Computed values

1. H at an O vacancy site in amorphous In Ti oxide with In and Ti in the atomic ratio 5:1: HSE06 (relaxed in HSE06) (remark: a learned potential made the glass; not checked against measurements) σ over sites of the H insertion energy per atom, from H2 gas into the vacancy, empty charge state 0, filled charge state +1, EF = CBM 0.43 eV
2. H at an O vacancy site in amorphous In La oxide with In and La in the atomic ratio 5:1: DD-PBE0 (remark: a learned potential made the glass; not checked against measurements) σ over sites of the H insertion energy per atom, from H2 gas into the vacancy, empty charge state 0, filled charge state +1, EF = CBM 0.33 eV, σ over sites of the H insertion energy per atom, from H2 gas into the vacancy, empty charge state +2, filled charge state +1, EF = CBM 0.14 eV